DFT results

a missing As atom with added O near the Al₂O₃-on-As-terminated-GaAs(001) interface (0.7 Å below the upper Al₂O₃/As-terminated GaAs(001) interface (interface 1), in the GaAs) was studied in HSE06 (remark: one site in one model; a metastable level; the glass itself may hold the carrier; this method missed its lab check), where its transition level above valence band of GaAs (+1/0) equals 0.84 eV.